* non-crystalline InGaZnO₄, O atom (bonded to 1 In and 2 Ga; 2.88 Å from the defect) at interstitial H (charge -1; as H on metal; nearest metals Ga at 1.9 Å, In at 1.9 Å, Ga at 3.2 Å, Ga at 3.2 Å and Ga at 3.4 Å): HSE06 on r²SCAN geometries (remark: such values missed their lab check; a learned potential made the glass; usually not the lowest form at this charge; includes a lasting rearrangement of the glass) C_Q (e²qQ/h) of ¹⁷O 6.14 MHz